DFT results

CaMg2Zn10 (space group Fmmm, orthorhombic)
functional: r²SCAN
plasma frequency: 5.77 eV
rms Fermi velocity: 8.35 ×10⁵ m/s
resistivity times mean free path: 13.2 ×10⁻¹⁶ Ω m²
lowest plasma frequency: 5.23 eV
highest plasma frequency: 6.42 eV
resistivity times mean free path along best axis: 11.9 ×10⁻¹⁶ Ω m²

AuC2Nb4 (space group Cmcm, orthorhombic)
functional: r²SCAN
plasma frequency: 2.80 eV
rms Fermi velocity: 3.28 ×10⁵ m/s
resistivity times mean free path: 22.2 ×10⁻¹⁶ Ω m²
lowest plasma frequency: 1.93 eV
highest plasma frequency: 3.23 eV
resistivity times mean free path along best axis: 16.5 ×10⁻¹⁶ Ω m²

STeY2 (space group R3m, rhombohedral)
functional: r²SCAN+rVV10
plasma frequency: 0.98 eV
rms Fermi velocity: 3.16 ×10⁵ m/s
resistivity times mean free path: 179 ×10⁻¹⁶ Ω m²
lowest plasma frequency: 0.67 eV
highest plasma frequency: 1.10 eV
resistivity times mean free path along best axis: 148 ×10⁻¹⁶ Ω m²

CaLa2Ni6 (space group P6/mmm, hexagonal)
functional: r²SCAN
plasma frequency: 2.85 eV
rms Fermi velocity: 4.16 ×10⁵ m/s
resistivity times mean free path: 27.7 ×10⁻¹⁶ Ω m²
lowest plasma frequency: 2.76 eV
highest plasma frequency: 3.01 eV
resistivity times mean free path along best axis: 26.7 ×10⁻¹⁶ Ω m²